Calculated properties

orthorhombic Cd2ZnSe3 (Imm2, orthorhombic) by HSE06 → ΔHf -0.8 eV/atom
monoclinic titanium trisulphide (TiS3) (P21/m, monoclinic) by r2SCAN+rVV10 → ΔHf -1.2 eV/atom
cubic Re4As5S4 (F-43m, cubic) by r2SCAN+rVV10 → ΔHf -0.4 eV/atom
orthorhombic Ba2As2S5 (Pca21, orthorhombic) by r2SCAN+rVV10 → ΔHf -1.3 eV/atom
tetragonal Cu2BeSiTe4 (I-42m, tetragonal) by HSE06+D3 → ΔHf -0.2 eV/atom
trigonal PtTe5 (P-3m1, trigonal) by r2SCAN+rVV10 → ΔHf -0.2 eV/atom
orthorhombic BaNdGaO4 (P212121, orthorhombic) by HSE06 → ΔHf -2.8 eV/atom
bixbyite gallia by HSE06 → ΔHf -1.9 eV/atom [experiment: Ga2O3 (C2/m): formation enthalpy = -256 kcal/mol]
rhombohedral Ca15HgAl24O52 (R3m, rhombohedral) by r2SCAN → ΔHf -3.2 eV/atom
hexagonal GST-225 by r2SCAN+rVV10 → ΔHf -0.1 eV/atom [experiment: formation enthalpy = -96.16 kJ/mol (layered tetradymite-like, 298 K, silver-saturated, extrapolated from 455-505 K, EMF of galvanic cells)]
monazite-type praseodymium vanadate by r2SCAN+rVV10 → ΔHf -3.3 eV/atom
Ta2Ru (I4/mmm) by r2SCAN → ΔHf -0.3 eV/atom
DyBiSe3 (R3m) by rev-vdW-DF2 → ΔHf -1.1 eV/atom
orthorhombic AcTe3 (Cmcm, orthorhombic) by rev-vdW-DF2 → ΔHf -1.1 eV/atom
orthorhombic HfZn (Pnma, orthorhombic) by r2SCAN → ΔHf -0.2 eV/atom
infinite-layer CaCuO2 by r2SCAN → ΔHf -2.0 eV/atom
Ga7BN8 (Cm) by HSE06 → ΔHf -0.5 eV/atom
rhombohedral PtICl (R-3m, rhombohedral) by r2SCAN+rVV10 → ΔHf -0.3 eV/atom
tetragonal Nb8Re (I4/mmm, tetragonal) by r2SCAN → ΔHf -0.1 eV/atom
rhombohedral Tb2(CN2)3 (R-3c, rhombohedral) by r2SCAN → ΔHf -0.9 eV/atom
monoclinic Gd12Ta3VO28 (C2/m, monoclinic) by r2SCAN → ΔHf -3.6 eV/atom
monoclinic Sr5Ag2 (C2/c, monoclinic) by r2SCAN → ΔHf -0.2 eV/atom
monoclinic Sr23ZnNi24O72 (Cm, monoclinic), NSP calculation by r2SCAN+U → ΔHf -1.8 eV/atom
2H-WS2 (P63/mmc) by r2SCAN → ΔHf -0.9 eV/atom [experiment: formation enthalpy = -259.41 kJ/mol (298 K)]